Computed values

crystal  symmetry  case  theory  remark  isotropic ¹³C hyperfine coupling constant [MHz]  anisotropic ¹³C HFC A_aniso (A∥ = A_iso + 2A_aniso) [MHz]
4H-carborundum  P6_3mc  interstitial fluorine adjacent to a missing silicon atom, 4H polytype, charge -2, spin 1/2, on the quasi-cubic site of Si, about Cs symmetry, nucleus: C with 4 Si at 1.86 to 1.90 Å, 2.86 Å from the atom with the most spin, mean of 2 alike  r²SCAN on HSE06 geometries  in a test radical the isotropic part was over 25% off the all-electron value  18.0  4.04